Al2LaLuO6 in P21/c, in the unit cell of YLuAl2O6 by AM05 → calculated band gap 3.37 eV